* Ta<sub>2</sub>NbAl<sub>5</sub> (space group I4/mmm): DFT-PBEsol average DOS within approximately ±0.2 eV of the Fermi level 0.337 states/eV per atom, Voigt–Reuss–Hill shear modulus 74.28 GPa, E<sub>Hill</sub> 190.7 GPa, stiffness matrix element C11 200.6 GPa, stiffness matrix element C12 155.4 GPa, stiffness matrix element C13 100.3 GPa
* Ni<sub>4</sub>GeSi (space group P4/mmm): MS-B86bl average DOS within approximately ±0.2 eV of the Fermi level 0.357 states/eV per atom
* Sb<sub>2</sub>GaP<sub>2</sub>As (space group Immm), pressurized to 10 GPa: DFT (LDA) average DOS within approximately ±0.2 eV of the Fermi level 0.373 states/eV per atom
* η2-AlCu (space group C2/m), +2.25% biaxial strain in the (001) plane: TPSS average DOS within approximately ±0.2 eV of the Fermi level 0.213 states/eV per atom
* CO (space group F-43m): DFT (LDA) average DOS within approximately ±0.2 eV of the Fermi level 0.325 states/eV per atom, ⟨v<sub>F</sub>⟩ 4.891 10⁵ m/s, ΔE (vs. P213 phase) 2144 meV/atom
* AuCuTe (space group Cmcm): DFT (LDA) average DOS within approximately ±0.2 eV of the Fermi level 0.158 states/eV per atom
* Pd<sub>2</sub>S<sub>3</sub> (space group R-3m): rev-vdW-DF2 average DOS within approximately ±0.2 eV of the Fermi level 0.319 states/eV per atom
* Mo2As3 (space group C2/m): r²SCAN+rVV10 average DOS within approximately ±0.2 eV of the Fermi level 0.377 states/eV per atom